DFT results

At the r²SCAN level, decohesion at a (10-10) layer of interstitial lithium atoms in GaN in #186 (wurtzite, 1.51 Li atoms/nm² (1 per 4 primitive surface cells), charge-neutral supercell, cleaved across an interlayer spacing of 1.84 Å, both faces terminated by Ga and N) (remark: not checked against measurements) shows a change in relaxed work of separation per Li atom (bulk-to-surface segregation energy, negative if embrittling) of -2.90 eV, a relative change in relaxed cleavage energy compared with the pristine crystal of -18.9 % and an energy per unit cross-sectional area to cleave into two relaxed surfaces of 3.01 J m⁻².